Simulation summary

According to PBEsol ΔSCF on r2SCAN+rVV10 geometries, a Si atom (in H3O2Si; bonded to 2 H and O, and to O of the surface) of the adsorbed product of the step O-SiH3* + H2O2 → O-SiH2(OOH)* + H2 (earlier: SiH3(NiPr2) binds at O-H and loses NiPr2 as HNiPr2) on α-cristobalite SiO2(101) surface with 4.9 single silanol groups per nm² (surface concentration Γ = 0.61 nm⁻²) (remark: not checked against measurements; the product may have lower forms) has a ΔBE(Si 2p3/2) vs. Si bonded to 3 H and N in SiH3(NiPr2)(g) of 1.27 eV.

At the r2SCAN ΔSCF on r2SCAN+rVV10 geometries level, a Si atom (bonded to 2 H and 2 N) of intact adsorbed SiH2(NMe2)2 on amorphous HfO2 surface with OH at an areal density of 6.7 nm⁻² (surface concentration Γ = 0.84 nm⁻²) (remark: not checked against measurements; one small patch, and a learned potential made the glass) shows a core-level Si 2p3/2 binding-energy shift (relative to Si bonded to 2 H and 2 N in gaseous SiH2(NMe2)2) of -0.47 eV, an initial-state part of the Si 2p3/2 shift (relative to Si bonded to 2 H and 2 N in gaseous SiH2(NMe2)2) of 0.54 eV and a final-state (screening) part of the Si 2p3/2 shift (relative to Si bonded to 2 H and 2 N in gaseous SiH2(NMe2)2) of -1.01 eV.

At the r2SCAN ΔSCF on r2SCAN+rVV10 geometries level, a Si atom (bonded to N and 3 C) of intact adsorbed SiMe3(NMe2) on bare anatase TiO2(101) (coverage 0.86 per nm²) (remark: not checked against measurements) shows a Si 2p3/2 core-level shift relative to Si bonded to N and 3 C in gas-phase SiMe3(NMe2) of 0.28 eV, an initial-state effect on the silicon 2p3/2 binding-energy shift with respect to Si bound to N and 3 C in gas-phase DMATMS of 1.41 eV and a final-state effect on the Si 2p3/2 BE shift, referenced to Si bonded to N and 3 C in the gas-phase DMATMS molecule of -1.13 eV.

According to r2SCAN ΔSCF on r2SCAN+rVV10 geometries, a Si atom (in Cl3Si; bonded to 3 Cl, and to O of the surface) of the adsorbed product of the step O-H* + SiCl4 → O-SiCl3* + HCl on wurtzite ZnO(10-10) hydroxylated to 3.0 terminal and 3.0 bridging OH plus 3.0 adsorbed H2O per nm² (surface concentration Γ = 0.75 nm⁻²) (remark: not checked against measurements; the product may have lower forms) has a shift in Si 2p3/2 core ionisation energy relative to silicon attached to 4 Cl in SiCl4 gas of -2.35 eV, an initial-state component of the Si 2p3/2 binding energy shift with respect to Si coordinated by 4 Cl atoms in gaseous SiCl4 of -1.45 eV and a screening term in ΔE_B(Si 2p3/2) relative to Si bound to 4 Cl in SiCl4(g) of -0.90 eV.

According to PBEsol ΔSCF on r2SCAN+rVV10 geometries, a Si atom (in Cl5Si2; bonded to 2 Cl and Si, and to Ge of the surface) of reacted Si2Cl6 (split into Cl5Si2 (on Ge) and Cl (on Si)) on bare Si0.5Ge0.5(100) in the p(2×2) buckled-dimer reconstruction (surface concentration Γ = 0.82 nm⁻²) (remark: not checked against measurements; one random arrangement of the alloy; other products may be lower) has a ΔE_B(Si 2p3/2) relative to Si coordinated by 3 Cl and one Si in Si2Cl6 gas of -2.51 eV.

At the HSE06 ΔSCF on r2SCAN+rVV10 geometries level, a Si atom (in Cl3Si; bonded to 3 Cl, and to Al of the surface) of the adsorbed product of the step Si2Cl6 → SiCl3* + SiCl3* (SiCl3 = trichlorosilyl) on pristine AlN (10-10) facet (surface concentration Γ = 1.08 nm⁻²) (remark: not checked against measurements; the product may have lower forms) shows a ΔE_B(Si 2p3/2) relative to Si coordinated by 3 Cl and one Si in Si2Cl6 gas of -1.97 eV.

According to r2SCAN ΔSCF on r2SCAN+rVV10 geometries, a Si atom (bonded to N and 3 C) of intact adsorbed SiMe3(NMe2) on bare a-Al2O3 (surface concentration Γ = 0.90 nm⁻²) (remark: not checked against measurements; one small patch, and a learned potential made the glass; at best metastable, as a reacted form is lower) has a Si 2p3/2 core-level shift relative to Si bonded to N and 3 C in gas-phase SiMe3(NMe2) of 1.06 eV, an initial-state effect on the silicon 2p3/2 binding-energy shift with respect to Si bound to N and 3 C in gas-phase DMATMS of 1.79 eV and a final-state effect on the Si 2p3/2 BE shift, referenced to Si bonded to N and 3 C in the gas-phase DMATMS molecule of -0.73 eV.

At the r2SCAN ΔSCF on r2SCAN+rVV10 geometries level, a Si atom (in a molecule with no bond to the surface; bonded to 3 O and C) of intact adsorbed SiPh(OMe)3 on β-Si3N4(0001) termination carrying 6.0 NH2 + 6.0 NH per nm² (surface concentration Γ = 0.67 nm⁻²) (remark: not checked against measurements) shows a Si 2p3/2 BE shift, ref. Si bonded to 3 O and C in gaseous SiPh(OMe)3 of -0.53 eV, an initial-state part of the Si 2p3/2 shift (relative to Si bonded to 3 O and C in gaseous SiPh(OMe)3) of 0.22 eV and a final-state (screening) part of the Si 2p3/2 shift (relative to Si bonded to 3 O and C in gaseous SiPh(OMe)3) of -0.75 eV.

According to r2SCAN ΔSCF on r2SCAN+rVV10 geometries, a Si atom (bonded to 2 H and 2 N, and to 2 Cu of the surface) of intact adsorbed SiH2(NMe2)2 on adsorbate-free Cu(111) (surface concentration Γ = 1.14 nm⁻²) (remark: not checked against measurements) has a core-level Si 2p3/2 binding-energy shift (relative to Si bonded to 2 H and 2 N in gaseous SiH2(NMe2)2, after adding the adsorbate-free surface's work function) of -0.68 eV, an initial-state part of the Si 2p3/2 shift (relative to Si bonded to 2 H and 2 N in gaseous SiH2(NMe2)2, after adding the adsorbate-free surface's work function) of 2.23 eV and a final-state (screening) part of the Si 2p3/2 shift (relative to Si bonded to 2 H and 2 N in gaseous SiH2(NMe2)2, after adding the adsorbate-free surface's work function) of -2.91 eV.

At the r2SCAN ΔSCF on r2SCAN+rVV10 geometries level, a Si atom (in C2H6ClSi; bonded to 2 C and Cl, and to O of the surface) of reacted SiMe2Cl2 (split into C2H6ClSi (on Ir and O) and Cl (on Ir)) on p(2×2)-O/Ir(111) (0.25 ML, fcc hollow) (surface concentration Γ = 0.98 nm⁻²) (remark: not checked against measurements; other products may be lower) shows a core-level Si 2p3/2 binding-energy shift (relative to Si bonded to 2 C and 2 Cl in gaseous SiMe2Cl2, after adding the adsorbate-free surface's work function) of -1.70 eV, an initial-state part of the Si 2p3/2 shift (relative to Si bonded to 2 C and 2 Cl in gaseous SiMe2Cl2, after adding the adsorbate-free surface's work function) of 0.18 eV and a final-state (screening) part of the Si 2p3/2 shift (relative to Si bonded to 2 C and 2 Cl in gaseous SiMe2Cl2, after adding the adsorbate-free surface's work function) of -1.88 eV.

According to PBEsol ΔSCF on r2SCAN+rVV10 geometries, a Si atom (bonded to 2 Cl, and to 2 Si of the surface) of intact adsorbed SiCl2 on NiSi(010) (clean surface, Pnma indexing, b = shortest axis) (surface concentration Γ = 0.89 nm⁻²) (remark: not checked against measurements; the thin slab distorts; the surface is metastable, as it has a lower form; at best metastable, as a reacted form is lower) has a work-function-corrected Si 2p3/2 binding energy shift vs. Si with 2 bonded Cl neighbours in SiCl2 vapour (Φ of the adsorbate-free surface added) of -3.74 eV.

At the RPBE ΔSCF on r2SCAN+rVV10 geometries level, a Si atom (in SiH3; bonded to 3 H, and to O of the surface) of the adsorbed product of the step O-H* + SiH3(NiPr2) → O-SiH3* + HNiPr2 on TiN(111) with a complete O monolayer at the would-be N positions and 1/3 ML of H bound to O (surface concentration Γ = 1.08 nm⁻²) (remark: not checked against measurements; an idealized termination; the product may have lower forms) shows a ΔBE(Si 2p3/2) vs. Si bonded to 3 H and N in SiH3(NiPr2)(g) (adsorbate-free surface work function added) of -1.39 eV.

At the HSE06 ΔSCF on r2SCAN+rVV10 geometries level, a Si atom (in H2ISi; bonded to 2 H and I, and to O of the surface) of reacted SiH2I2 (split into H2ISi (on O) and I (on La)) on hydroxyl-terminated hexagonal La2O3(0001) with a surface OH density of 10.0 nm⁻² (surface concentration Γ = 0.83 nm⁻²) (remark: not checked against measurements; one of several forms of this termination; the surface is metastable, as it has a lower form; other products may be lower; a little less sure, as it converged slowly) shows a chemical shift of the silicon 2p3/2 binding energy relative to Si with 2 H and 2 I neighbours in SiH2I2 vapour of -3.04 eV.

At the PBEsol ΔSCF on r2SCAN+rVV10 geometries level, a Si atom (bonded to 2 H, and to 3 W of the surface) of intact adsorbed Si2H6 on adsorbate-free W(110) (surface concentration Γ = 0.88 nm⁻²) (remark: not checked against measurements; partly dissociated, with a bond stretched by over 18%; at best metastable, as a reacted form is lower) shows a vacuum-referenced Si 2p3/2 binding-energy shift (work function of the adsorbate-free surface added) vs. gas-phase Si2H6 (Si bonded to 3 H and Si) of -1.71 eV.

At the HSE06 ΔSCF on r2SCAN+rVV10 geometries level, a Si atom (bonded to N and 3 C) of intact adsorbed SiMe3(NMe2) on amorphous Ta2O5 surface with OH at an areal density of 4.7 nm⁻² (surface concentration Γ = 0.79 nm⁻²) (remark: not checked against measurements; one small patch, and a learned potential made the glass; the surface is metastable, as it has a lower form; at best metastable, as a reacted form is lower) shows a Si 2p3/2 core-level shift relative to Si bonded to N and 3 C in gas-phase SiMe3(NMe2) of -0.59 eV.

At the r2SCAN ΔSCF on r2SCAN+rVV10 geometries level, a Si atom (bonded to 2 Si and 2 Ti of the surface) of reacted SiI4 (split into Si (on Si and Ti) and 4 × I (on Ti)) on bare C54-TiSi2(001) (coverage 0.64 per nm²) (remark: not checked against measurements; the thin slab distorts; the surface is metastable, as it has a lower form; other products may be lower) shows a work-function-corrected Si 2p3/2 binding energy shift vs. Si with 4 bonded I neighbours in SiI4 vapour (Φ of the adsorbate-free surface added) of -6.80 eV, a silicon 2p3/2 chemical shift (initial-state part, relative to silicon bonded to 4 I in SiI4 vapour, after adding the work function of the surface without adsorbates) of -4.35 eV and a final-state (FS) term of the Si 2p3/2 CLS (ref. Si bound to 4 I in SiI4 gas, adsorbate-free surface WF added) of -2.45 eV.

At the r2SCAN ΔSCF on r2SCAN+rVV10 geometries level, a Si atom (bonded to 3 O and C) of intact adsorbed (3-aminopropyl)triethoxysilane on bare Ru(0001) (coverage 0.63 per nm²) (remark: not checked against measurements) shows a core-level Si 2p3/2 binding-energy shift (relative to Si bonded to 3 O and C in gaseous APTES, after adding the adsorbate-free surface's work function) of 0.92 eV, an initial-state part of the Si 2p3/2 shift (relative to Si bonded to 3 O and C in gaseous APTES, after adding the adsorbate-free surface's work function) of 2.79 eV and a final-state (screening) part of the Si 2p3/2 shift (relative to Si bonded to 3 O and C in gaseous APTES, after adding the adsorbate-free surface's work function) of -1.87 eV.

According to PBEsol ΔSCF on r2SCAN+rVV10 geometries, a Si atom (in ClH2Si; bonded to 2 H and Cl, and to 3 Ta of the surface) of the adsorbed product of the step SiH2Cl2 → SiH2Cl* + Cl* on bare Ta(110) (coverage 0.81 per nm²) (remark: not checked against measurements; the product may have lower forms) has a Si 2p3/2 CLS (reference: Si bonded to 2 H and 2 Cl in SiH2Cl2 gas, adsorbate-free surface WF added) of -3.69 eV.